Simulation summary

Task: estimate the PBE+D3 result for the (10-10) surface of Ga3Al3As2PSb3 (P31m) (18.8 Å film).
Answer: CBM depth below vacuum 3.9 eV

Q: What does PBE give for the (010) surface of Nb2CN (No. 12) (film 7.9 angstroms in thickness)?
A: The electronic DOS in a window of about ±0.2 eV centered on the Fermi energy is 0.471 states/eV per atom.